Simulation summary

When a pair made of a N-for-O substitution and an In vacancy defect in InGaZnO4 [P2/m] (with its cations ordered, in its lowest form at each charge) is calculated with DD-r2SCAN (remark: depends on the cell's size; not checked against measurements), the (2+/+) thermodynamic transition level above the valence band edge is 2.60 eV, the pressure coefficient of the (+2/+1) transition level relative to the valence band maximum is -48 meV/GPa and the pressure dependence of the (+2/+1) level depth below EC, d(EC − ET)/dP is 71 meV/GPa. When the reaction Si-F + HCl → Si-Cl + HF of one molecule with one Si-F bond in F-doped silicon oxide (SiOF) with 7 at.% F (amorphous Si36F8O68 model) (at one 1.58 Å bond picked as typical, with the attacked Si bonded to F at 1.58, O at 1.60, O at 1.60 and O at 1.62 Å, and the leaving F to 1 Si, at the transition state) is calculated with r2SCAN+rVV10 (remark: the glass is a bond-switching model), the imaginary frequency (rest of the glass fixed) is 282 1/cm, the separation between the Si under attack and the departing F is 1.89 angstrom, the internuclear distance r between the attacked silicon and the chlorine of the attacking molecule is 2.35 angstrom, the distance between the attacking molecule's chlorine and the transferring hydrogen is 1.61 angstrom and the distance of the transferred hydrogen atom from the leaving fluorine atom is 1.10 angstrom. We ran PBEsol on r2SCAN geometries on Sn on Mo's site at the top of the slip by 1/2[1-11] on (110) in Mo [Im-3m] (remark: not checked against measurements) and found that its E_seg at the site nearest the fault plane, negative for binding is -0.699 eV. We ran r2SCAN-D4//ωB97X-D3(BJ) on the gas-phase oxidative addition CoCl2 + SiH4 → CoH(SiH3)Cl2 (remark: the same calculation in ωB97M-V missed its lab check on transition metals' reaction enthalpies; a species has a lower, rearranged form; a species is a high-lying sextet, not what would really form) and found that its 298 K reaction enthalpy is 227.7 kJ/mol.